Pbcn-phase Hf₀.₇₅Zr₀.₂₅O₂ with Ga substituting 6.25% of the cations, compensated by O vacancies at 1.56% of O sites, stress-free, one quasi-random Hf23Zr7Ga2O63 cell; r2SCAN+rVV10; effective coordination number of Ga: 5.3; mean bond length of Ga: 1.965 Å; effective coordination number of Hf: 5.8; mean bond length of Hf: 2.078 Å; effective coordination number of Zr: 5.6; mean bond length of Zr: 2.086 Å
Li-Hf co-doped h-BN-like GaN (12.5% Li, 25% Hf of cation sites), constrained to be planar, stress-free, one quasi-random Ga30Hf12Li6N48 cell; r2SCAN+rVV10; effective coordination number of Ga: 3.9; mean bond length of Ga: 1.983 Å; effective coordination number of Li: 4.3; mean bond length of Li: 2.138 Å; effective coordination number of Hf: 4.5; mean bond length of Hf: 2.086 Å
polar orthorhombic ZrO₂ (space group 29) with cation-site Ga at 12.5% and compensating O vacancies on 3.12% of the O sublattice, clamped to the polar phase's (001) plane at 0% biaxial strain, in its own lowest orientation, one quasi-random Zr28Ga4O62 cell; r2SCAN+rVV10 (remark: the best-oriented polar phase is strongly distorted); effective coordination number of Ga: 5.1; mean bond length of Ga: 1.956 Å; effective coordination number of Zr: 6.3; mean bond length of Zr: 2.129 Å; effective coordination number of O: 3.2; mean bond length of O: 2.105 Å